DFT results

## dissociation of adsorbed N$_{2}$H$_{4}$ into 2 adsorbed NH$_{2}$ on Rh(111) with 3.0 preadsorbed CH$_{2}$CHCH$_{2}$ per nm², surface cell area 1.01 nm²
harmonic transition-state theory on optB88-vdW//rev-vdW-DF2 results
remark: the same calculation in rev-vdW-DF2 missed its lab check on clean surfaces' barriers
base-10 logarithm of the forward reaction rate constant in s⁻¹ at 200 °C: 9.6
base-10 logarithm of the forward reaction rate constant in s⁻¹ at 300 °C: 10.1
base-10 logarithm of the forward reaction rate constant in s⁻¹ at 400 °C: 10.4
log₁₀(k_−1/s⁻¹), reverse step, per site with θ = 1 for each reacting adsorbate, T = 300 °C: -2.1

## the second intermediate in the aqueous cleavage of the Ge-Ge bond of Ge(GeH3)(SiH3)(OH)-GeH3 (a cluster model of SiGe) by OH⁻, 3 further explicit waters, etchant at 1 mol/L, associative path; at this point: with the bond broken and a new group on the center
ωB97M-V/SMD//B3LYP-D4 results
IAO-derived charge of the germanium center: 0.85 e
q$_{IAO}$(leaving Ge): -0.39 e

## elementary step SiH$_{3}$Cl* + * → SiH$_{3}$* + Cl* on Cu(111)
optB88-vdW//rev-vdW-DF2 results
remark: not checked against measurements
reaction energy with each species adsorbed separately: -0.54 eV

## bixbyite In$_{2}$O$_{3}$, aluminum dopant on an indium site, In site, CN = 6 (O), d$_{avg}$ = 2.18 Å, M = 1 μB (q = +1), 0 μB (q = 0), metastable at q = +1
DD-r2SCAN results
remark: from an extrapolated curve; such values missed their lab check
reorganization energy in charge state +1, from the optimized geometry of charge state 0: 0.98 eV
Huang-Rhys parameter for charge state +1, from the relaxed geometry of charge state 0: 30

## hydroxylated ($\bar{1}$11) surface of monoclinic HfO$_{2}$ with 2.3 terminal OH/nm² and 2.3 bridging OH/nm², band of the antisymmetric C-O stretch of O bonded to C and Hf (one mode per cell) at the reacting site after the step OH* + CF3COOH → O2CCF3* + H2O, cell area 1.3 nm²
r2SCAN+rVV10 results
remark: the product may have lower forms
average length of the stretching bonds: 1.248 angstrom
longitudinal Cartesian force constant between the bonded atoms: 49.3 eV/Å²

## gaseous Zr(vinyl)Cl3, name: trichloro(vinyl)zirconium
ωB97X-D3(BJ) results
distance between the central Zr atom and a coordinating C atom: 2.142 angstrom
minimum center–ligand bond length r(Zr–Cl): 2.323 angstrom
center-to-ligand d$_{max}$(Zr–Cl): 2.340 angstrom
smallest carbon–zirconium–chlorine angle: 107 degrees
∠(C–Zr–Cl)_max: 110 degrees
smallest angle between two Zr–Cl bonds at the same Zr atom: 108 degrees

## clean α-Al$_{2}$O$_{3}$(0001), C atom (in C2H5; bonded to 2 H and C, and to Al of the surface; one of 2 alike) of reacted AlEt3 (split into C2H5Al (on O) and 2 × C2H5 (on Al)), coverage 0.73 × 10¹⁴ cm⁻²
r2SCAN ΔSCF on r2SCAN+rVV10 geometries results
remark: not checked against measurements; other products may be lower
C 1s binding energy shift relative to C bonded to 2 H, C and Al in gas-phase triethylaluminum: -1.81 eV
initial-state part of the C 1s shift (relative to C bonded to 2 H, C and Al in gaseous AlEt3): -1.01 eV
final-state (screening) part of the C 1s shift (relative to C bonded to 2 H, C and Al in gaseous AlEt3): -0.80 eV

## 4H-SiC, silicon vacancy defect complexed with a carbon vacancy defect, C_h–Si_k site pair, total magnetization 0 μ_B (q = -2) and 1 μ_B (q = -3)
DD-r2SCAN results
remark: such values missed their lab check
luminescence band width at 0 K for capture of a hole by the defect with charge -3: 0.36 eV

## hydrogen interstitial defect in a-In-Ga-O, In/Ga = 1/1, sample #3 (180 atoms), Fermi level at the CBM, relative to ½H$_{2}$
DD-PBE0 results
remark: a learned potential made the glass; the activation energy is too high, to judge by measurements
ΔE$_{f}$(min) + ΔE$_{m}$(long-range) for charge state +1: 0.79 eV

## the gas-phase reaction BiH2Ph → BiH + C6H6
transition-state theory on CCSD(T)//PBE0-D3(BJ) results
remark: not checked against measurements; the products need a change of spin
common logarithm of the unimolecular rate coefficient in the high-pressure limit (s⁻¹), 200 °C: -0.4
common logarithm of the unimolecular rate coefficient in the high-pressure limit (s⁻¹), 300 °C: 1.9
common logarithm of the unimolecular rate coefficient in the high-pressure limit (s⁻¹), 400 °C: 3.6

## La on Hf's site in a stack of amorphous HfO2 between Ti3AlC(001) electrodes, 2.7 Å from the electrode's outer plane at interface 1, at a site bonded to 1 Al + 5 O, 7.2×10¹³ per cm²
r2SCAN meta-GGA results
remark: one site in one model; not checked against measurements
ΔE$_{form}$ (Fermi level of the electrode, dhcp La and hcp Hf reference phases): -0.80 eV

## h-BN, arsenic at an interstitial site
G0W0 from r2SCAN + r2SCAN+rVV10 relaxation energies results
remark: a lower state may be missing; the host's gap may be too narrow; not converged with the cell's size; not checked against measurements
trap level E$_{t}$ − E$_{v}$ (0/-): 3.64 eV
trap level E$_{t}$ − E$_{v}$ (-/2-): 5.63 eV